- Y₂ScInN₄ (space group C2/m), (010) facet, 6.7 Å thick film: GGA-PBEsol mean nearest-neighbor separation 2.136 angstrom, film thickness (nucleus to nucleus) 5.076 angstrom, minimum atomic pair distance r_min 2.077 angstrom
- GaAlN₂ (space group Cm), P substituting for N (site 2 of 6), 1 out of 12: WC (remark: doubtful: it includes the strain energy of another functional's geometry) energy of substitution 2.95 eV
- TiPtSiGe (space group Pmn2₁): LDA (remark: doubtful: it includes the strain energy of another functional's geometry) E_form -0.59 eV per atom
- ZrGeTe₄ (space group Cmc2₁), (110) facet, 11.6 Å thick film: PW91 E_vac − E_VBM 4.58 eV
- PbF2 (space group Fm-3m), (111) surface, 13.8 Å film: GGA-PBE (remark: doubtful) mean nearest-neighbor separation 2.487 angstrom, film thickness (nucleus to nucleus) 11.61 angstrom, minimum atomic pair distance r_min 2.447 angstrom
- hafnium titanate (space group I4̄m2), (100) facet, 5.9 Å thick film: HSE03 theoretical E_g^dir 4.024 eV
- cubic perovskite BaMoO₃, neutral vacancy on the Ba sublattice, 35-atom host supercell, chemical potentials taken from the elemental phases: LDA (remark: doubtful: it includes the strain energy of another functional's geometry) energy of formation 4.98 eV
- NaYZnN₂ (space group I4mm): GGA-PBE C33 253.6 GPa, C44 25.30 GPa
- Ti₂ZrSSe₅ (space group P3m1), neutral Se interstitial, 36-atom host supercell, chemical potentials taken from the elemental phases: LDA (remark: doubtful: it includes the strain energy of another functional's geometry) energy of formation 1.84 eV
- Al₃InAs₂Sb₂ (space group Fmm2): GGA-PBE average volume per atom 28.3 Å³ per atom
- InAlMgO₄ (space group Cm): LDA theoretical energy gap 2.28 eV
- GaIn2P2As (space group P3m1), Pb substituting for Ga, 1 in 4: LDA energy of substitution 1.53 eV
- Ti2SiGe (space group C2/m), (010) surface, 5.4 Å film: r²SCAN WF 4.12 eV
- AgAu2 (space group Immm), (010) surface, 8.2 Å film: WC (remark: doubtful: it includes the strain energy of another functional's geometry) surface formation energy 1.35 J/m²
- Ti2RuAl (space group P4/mmm), (110) surface, 6.6 Å film: GGA-PBEsol mean nearest-neighbor separation 2.611 angstrom, film thickness (nucleus to nucleus) 4.726 angstrom, minimum atomic pair distance r_min 2.528 angstrom
- α-cristobalite SiO2 (space group P41212): MS2 (remark: doubtful: it includes the strain energy of another functional's geometry) E_form -2.92 eV per atom [expt.: formation enthalpy = -3.14 eV/atom (α-cristobalite, 298 K)]